Simulation summary

r2SCAN gives monoclinic barium copper platinum oxide (Ba3CuPtO6) (space group #15) a pressure coefficient of the band gap dE_g/dP of 0.1 meV/GPa, a calculated derivative of the band gap with respect to ln V of -0.01 eV, a calculated direct-gap volume deformation potential aV of -0.33 eV, a logarithmic derivative of the magnetic moment with respect to volume of 0.13 and a hydrostatic bulk modulus of 98.6 GPa. r2SCAN+rVV10 gives trigonal potassium silver hafnium chloride (KAgHfCl6) (space group #163) a pressure coefficient of the band gap dE_g/dP of -61.8 meV/GPa, a calculated derivative of the band gap with respect to ln V of 0.96 eV, a calculated direct-gap volume deformation potential aV of 0.96 eV and a hydrostatic bulk modulus of 15.5 GPa. r2SCAN gives cubic Ag4(SO4)Te (space group #198) a pressure coefficient of the band gap dE_g/dP of 91.0 meV/GPa, a calculated derivative of the band gap with respect to ln V of -4.00 eV, a calculated direct-gap volume deformation potential aV of -3.13 eV and a hydrostatic bulk modulus of 43.9 GPa. r2SCAN gives triclinic yttrium copper oxide (Y6Cu11O24) (space group #2) a pressure coefficient of the band gap dE_g/dP of -5.2 meV/GPa, a calculated derivative of the band gap with respect to ln V of 0.79 eV, a logarithmic derivative of the magnetic moment with respect to volume of 0.12 and a hydrostatic bulk modulus of 151 GPa. r2SCAN+rVV10 gives trigonal strontium calcium antimonide (Sr2CaSb2) (space group #164) a pressure coefficient of the band gap dE_g/dP of -74.1 meV/GPa, a calculated derivative of the band gap with respect to ln V of 2.52 eV, a calculated direct-gap volume deformation potential aV of -1.41 eV and a hydrostatic bulk modulus of 34.1 GPa. r2SCAN+rVV10 predicts that monoclinic calcium selenide (Ca6Se5) (space group #12) has a pressure coefficient of the band gap dE_g/dP of -12.9 meV/GPa, a calculated derivative of the band gap with respect to ln V of 0.59 eV, a calculated direct-gap volume deformation potential aV of 0.67 eV and a hydrostatic bulk modulus of 45.9 GPa. r2SCAN gives AcSc(BO3)2 (space group R-3) a pressure coefficient of the band gap dE_g/dP of 32.7 meV/GPa, a calculated derivative of the band gap with respect to ln V of -4.11 eV, a calculated direct-gap volume deformation potential aV of -4.51 eV and a hydrostatic bulk modulus of 126 GPa. r2SCAN+rVV10 gives hexagonal Ba2Ag2SbAs (space group #187) a pressure coefficient of the band gap dE_g/dP of 64.8 meV/GPa, a calculated derivative of the band gap with respect to ln V of -3.04 eV, a calculated direct-gap volume deformation potential aV of -3.04 eV and a hydrostatic bulk modulus of 46.9 GPa. r2SCAN+rVV10 predicts that triclinic C10H20Cl2CuN4O10 (space group #2) has a pressure coefficient of the band gap dE_g/dP of -14.7 meV/GPa, a calculated derivative of the band gap with respect to ln V of 0.26 eV, a calculated direct-gap volume deformation potential aV of -1.06 eV and a hydrostatic bulk modulus of 17.7 GPa. r2SCAN+rVV10 gives triclinic rubidium gold iodide (RbAuI6) (space group #2) a pressure coefficient of the band gap dE_g/dP of -152 meV/GPa, a calculated derivative of the band gap with respect to ln V of 1.45 eV, a calculated direct-gap volume deformation potential aV of 1.08 eV and a hydrostatic bulk modulus of 9.5 GPa. r2SCAN gives triclinic BiTaO4 a pressure coefficient of the band gap dE_g/dP of -31.4 meV/GPa, a calculated derivative of the band gap with respect to ln V of 3.17 eV, a calculated direct-gap volume deformation potential aV of 3.17 eV and a hydrostatic bulk modulus of 101 GPa. r2SCAN predicts that orthorhombic La4O4S3 (space group #38) has a pressure coefficient of the band gap dE_g/dP of 15.4 meV/GPa, a calculated derivative of the band gap with respect to ln V of -1.30 eV, a calculated direct-gap volume deformation potential aV of -1.30 eV and a hydrostatic bulk modulus of 84.5 GPa. r2SCAN predicts that orthorhombic tantalum nitride (Ta3N5) (space group #63) has a pressure coefficient of the band gap dE_g/dP of -0.3 meV/GPa, a calculated derivative of the band gap with respect to ln V of 0.07 eV, a calculated direct-gap volume deformation potential aV of -0.63 eV and a hydrostatic bulk modulus of 259 GPa. r2SCAN predicts that cubic bismuth cobalt selenide (BiCoSe) (space group #198) has a pressure coefficient of the band gap dE_g/dP of -0.4 meV/GPa, a calculated derivative of the band gap with respect to ln V of 0.04 eV, a calculated direct-gap volume deformation potential aV of -0.11 eV and a hydrostatic bulk modulus of 101 GPa. r2SCAN+rVV10 gives cubic Sr4GeP4 (space group #218) a pressure coefficient of the band gap dE_g/dP of -19.8 meV/GPa, a calculated derivative of the band gap with respect to ln V of 1.05 eV, a calculated direct-gap volume deformation potential aV of 1.05 eV and a hydrostatic bulk modulus of 53.1 GPa. r2SCAN+U predicts that tetragonal HfGeVO6 (space group #102) has a pressure coefficient of the band gap dE_g/dP of 1.5 meV/GPa, a calculated derivative of the band gap with respect to ln V of -0.36 eV, a calculated direct-gap volume deformation potential aV of -0.35 eV, a logarithmic derivative of the magnetic moment with respect to volume of 0.55 and a hydrostatic bulk modulus of 244 GPa. r2SCAN predicts that rhombohedral barium aluminum niobium oxide (Ba2AlNbO6) (space group #166) has a pressure coefficient of the band gap dE_g/dP of 7.5 meV/GPa, a calculated derivative of the band gap with respect to ln V of -1.05 eV, a calculated direct-gap volume deformation potential aV of -1.05 eV and a hydrostatic bulk modulus of 140 GPa. r2SCAN predicts that SrGe2F6 (space group C2/c) has a pressure coefficient of the band gap dE_g/dP of -40.8 meV/GPa, a calculated derivative of the band gap with respect to ln V of 0.58 eV, a calculated direct-gap volume deformation potential aV of 0.73 eV and a hydrostatic bulk modulus of 14.3 GPa. r2SCAN+rVV10 gives orthorhombic Ag2MnGeSe4 (space group #31) a pressure coefficient of the band gap dE_g/dP of 44.1 meV/GPa, a calculated derivative of the band gap with respect to ln V of -2.20 eV, a calculated direct-gap volume deformation potential aV of -2.20 eV, a logarithmic derivative of the magnetic moment with respect to volume of 0.08 and a hydrostatic bulk modulus of 49.9 GPa. r2SCAN+rVV10 gives monoclinic InSbBr6 (space group #5) a pressure coefficient of the band gap dE_g/dP of -180 meV/GPa, a calculated derivative of the band gap with respect to ln V of 2.44 eV, a calculated direct-gap volume deformation potential aV of 0.50 eV and a hydrostatic bulk modulus of 13.6 GPa. r2SCAN gives orthorhombic strontium gold fluoride (Sr2AuF6) (space group #64) a pressure coefficient of the band gap dE_g/dP of 3.1 meV/GPa, a calculated derivative of the band gap with respect to ln V of -0.21 eV, a calculated direct-gap volume deformation potential aV of -0.27 eV, a logarithmic derivative of the magnetic moment with respect to volume of 0.05 and a hydrostatic bulk modulus of 68.9 GPa. r2SCAN+U gives tetragonal barium samarium iron oxide (BaSmFe2O5) (space group #123) (remark: 4f levels left out; 4f moments left out) a pressure coefficient of the band gap dE_g/dP of 29.0 meV/GPa, a calculated derivative of the band gap with respect to ln V of -4.10 eV, a calculated direct-gap volume deformation potential aV of -4.56 eV, a logarithmic derivative of the magnetic moment with respect to volume of 0.06 and a hydrostatic bulk modulus of 141 GPa. r2SCAN+rVV10 gives BaSeS2 (space group C2/c) a pressure coefficient of the band gap dE_g/dP of 6.4 meV/GPa, a calculated derivative of the band gap with respect to ln V of -0.09 eV, a calculated direct-gap volume deformation potential aV of -0.40 eV and a hydrostatic bulk modulus of 14.0 GPa. r2SCAN+rVV10 gives S (space group Fddd) a pressure coefficient of the band gap dE_g/dP of -225 meV/GPa, a calculated derivative of the band gap with respect to ln V of 1.30 eV, a calculated direct-gap volume deformation potential aV of 0.50 eV and a hydrostatic bulk modulus of 5.8 GPa. Measurements on S (orthorhombic, Fddd) find a pressure slope of the gap of -74 meV/GPa (298 K, indirect gap, up to 25 GPa, optical absorption) and a bulk modulus of 7.61 GPa. r2SCAN predicts that monoclinic AlNbO4 has a pressure coefficient of the band gap dE_g/dP of -0.3 meV/GPa, a calculated derivative of the band gap with respect to ln V of 0.05 eV, a calculated direct-gap volume deformation potential aV of -1.10 eV and a hydrostatic bulk modulus of 179 GPa. r2SCAN+rVV10 predicts that orthorhombic SO3 (space group #40) has a pressure coefficient of the band gap dE_g/dP of 8.6 meV/GPa, a calculated derivative of the band gap with respect to ln V of -0.16 eV, a calculated direct-gap volume deformation potential aV of -0.97 eV and a hydrostatic bulk modulus of 18.2 GPa. r2SCAN predicts that cubic cesium palladium fluoride (Cs2PdF6) (space group #225) has a pressure coefficient of the band gap dE_g/dP of -43.4 meV/GPa, a calculated derivative of the band gap with respect to ln V of 0.76 eV, a calculated direct-gap volume deformation potential aV of 0.33 eV and a hydrostatic bulk modulus of 17.6 GPa. r2SCAN+U predicts that tetragonal rubidium potassium cobalt oxide (Rb2K4Co2O5) (space group #136) has a pressure coefficient of the band gap dE_g/dP of 86.5 meV/GPa, a calculated derivative of the band gap with respect to ln V of -3.51 eV, a calculated direct-gap volume deformation potential aV of -3.50 eV, a logarithmic derivative of the magnetic moment with respect to volume of 0.10 and a hydrostatic bulk modulus of 40.6 GPa. r2SCAN predicts that monoclinic mercury chromium oxide (HgCrO4) (space group #14) has a pressure coefficient of the band gap dE_g/dP of -147 meV/GPa, a calculated derivative of the band gap with respect to ln V of 3.99 eV, a calculated direct-gap volume deformation potential aV of 3.98 eV and a hydrostatic bulk modulus of 27.2 GPa. r2SCAN gives monoclinic lithium palladium tin oxide (Li4PdSnO6) (space group #5) a pressure coefficient of the band gap dE_g/dP of 1.8 meV/GPa, a calculated derivative of the band gap with respect to ln V of -0.18 eV, a calculated direct-gap volume deformation potential aV of -0.76 eV and a hydrostatic bulk modulus of 103 GPa. r2SCAN+U predicts that ilmenite-type CoMnO3 has a pressure coefficient of the band gap dE_g/dP of 6.8 meV/GPa, a calculated derivative of the band gap with respect to ln V of -1.30 eV, a calculated direct-gap volume deformation potential aV of -1.28 eV, a logarithmic derivative of the magnetic moment with respect to volume of 0.42 and a hydrostatic bulk modulus of 193 GPa. r2SCAN gives trigonal SrZrTeO6 (space group #149) a pressure coefficient of the band gap dE_g/dP of 25.7 meV/GPa, a calculated derivative of the band gap with respect to ln V of -2.13 eV, a calculated direct-gap volume deformation potential aV of -1.42 eV and a hydrostatic bulk modulus of 83.0 GPa.